[LAK on r2SCAN geometries] a-InGaZnO4 obtained at a quenching rate of 270 K ps⁻¹, O atom (bonded to 2 In, 1 Ga and 1 Zn; 3.00 Å from the defect) at interstitial H (charge +1; as a hydroxyl; nearest metals Zn at 2.6 Å, Ga at 2.7 Å, In at 2.7 Å, Zn at 2.7 Å and Zn at 2.8 Å) (remark: such values missed their lab check; a learned potential made the glass): quadrupole coupling C_Q of ¹⁷O = -2.50 MHz